First-principles data

tetragonal Y3Ge2 (P4/mbm, tetragonal), (100) surface plane, 7.5-Å-thick slab by PBEsol → work function φ 3.11 eV
monoclinic Ba2In3Bi2 (C2/m, monoclinic), (100) surface plane, 5.8-Å-thick slab by PBEsol (remark: doubtful: the k-mesh, or the interpolation on it, may be too coarse) → work function φ 3.20 eV
tetragonal BaPdSn3 (I4mm, tetragonal), (100) surface plane, 9.8-Å-thick slab by BEEF-vdW → work function φ 3.88 eV
tetragonal TiMoVO6 (P42nm, tetragonal), (100) surface plane, 7.0-Å-thick slab by PBEsol (remark: doubtful) → work function φ 5.50 eV
Ru2Ir3Zn (P4/mmm), (101) surface, 13.1 Å film by r²SCAN+SOC → work function φ 4.63 eV
tetragonal Ti4Mo (I4/m, tetragonal), (100) surface plane, 7.2-Å-thick slab by HSE06 → work function φ 3.74 eV
rhombohedral La2RuSi (R3m, rhombohedral), (11-20) surface plane, 8.4-Å-thick slab by PBEsol → work function φ 3.24 eV
tetragonal TaWGe2Si2 (P4/mmm, tetragonal), (110) surface plane, 11.6-Å-thick slab by PBEsol → work function φ 4.43 eV
tetragonal V5RhPt4 (P4/mmm, tetragonal), (110) surface plane, 5.7-Å-thick slab by PBEsol → work function φ 4.81 eV
trigonal TaNb2VC2 (P3m1, trigonal), (11-20) surface plane, 7.7-Å-thick slab by HSE06 → work function φ 3.35 eV
MgScZrIr (F-43m), (110) surface, 18.8 Å film by r²SCAN+D3(BJ)-ATM (remark: doubtful: the cells may differ in a second way, such as a distortion that only some of them made, so their differences needn't come from the stated change) → work function φ 3.09 eV
C40 TiSi2 (P6222), (0001) surface, 10.9 Å film by HSE03 → work function φ 3.72 eV; vs measured: TiSi2 (Fddd): work function 3.95 eV
monoclinic SrZn3 (C2/m, monoclinic), (100) surface plane, 6.1-Å-thick slab by HSE06 → work function φ 2.61 eV
LaIr2Al2, film with its surfaces parallel to the (100) planes, roughly 8 angstroms thick, using the ordered phase's crystallographic axes, outermost aluminum atoms replaced by cadmium by HISS → work function φ 3.95 eV
V3Mo3Al (P-1), (001) surface, 11.4 Å film by HSE06 → work function φ 4.44 eV
W2ReMoS6Se2, nanosheet by r²SCAN+SOC (remark: doubtful) → work function φ 4.53 eV